TaSTe (R3m) by revPBE → density of states within about 0.2 eV of the Fermi level 0.967 states/eV per atom, mean Fermi velocity 2.178 10⁵ m/s
diiron trioxide (Fe₂O₃) (R3̄c), (0001) face, 4.4 Å slab by r2SCAN+rVV10 → magnetic moment 1.7 μB per atom
VZr₃N₄ (P4/mmm), molybdenum incorporated on the vanadium sublattice (Mo_V), substitution level 1/4 by PBE → lattice constant a 4.525 Å, lattice constant c 4.528 Å, mean distance from the doped site to its 6 nearest neighbours 2.322 Å, change in volume per atom 0.121 %
wurtzite tin monocarbide, (112̄0) face, 3.5 Å thick hydrogen-passivated film by HSE06@PBE → ionization energy 6.0 eV